TPSS predicts that cubic La2TiCoO6 (Fm-3m) has a magnetic moment of 0.30 μB/atom.

GGA-PBE predicts that cubic strontium titanium oxide (biaxially strained by +4.5% in the (001) plane) has a calculated band gap of 1.65 eV. Experiment gives unstrained SrTiO3 (perovskite, Pm-3m) a band gap of 3.3 eV.

BLYP predicts that tetragonal BaMgMoWO8 (I-4) has a volume of 14.9 Å³/atom.

GGA-PBEsol predicts that orthorhombic Sn3SiO8 (Immm) (Imm2 ordering) has an energy relative to the Immm order of 0.000 meV/atom.

PET-OMAD-S (machine-learned potential) gives rhombohedral Sc3GaO6 (R3) a volume of 11.1 Å³/atom.

PBEsol+SOC gives trigonal NbMo2 (P-3m1) (biaxially strained by +1.2% in the (0001) plane) (remark: doubtful) a mean Fermi velocity of 7.183 10⁵ m/s.

LAK gives InSi2SbO8 (I-4m2) a calculated smallest direct gap of 2.108 eV.

GGA-PBE predicts that rhombohedral NaLiTa2O6 (R32) (+1.5% strain applied along the [1-100] axis) has a lattice constant a of 5.458 Å, a lattice constant c of 13.69 Å, a density of 6.937 g/cm³, a mean distance to the nearest neighbour of 2.038 Å, a shortest distance from O to its first shell of neighbours of 1.981 Å and a longest distance from O to its first shell of neighbours of 2.187 Å.